When Co4GaHf (F-43m, no. 216) is calculated with r²SCAN, the smallest cobalt–cobalt separation d_min is 2.39 Å, the nearest-neighbour bond length d(Co–Ga) is 2.81 Å and the nearest-neighbour bond length d(Hf–Co) is 2.81 Å.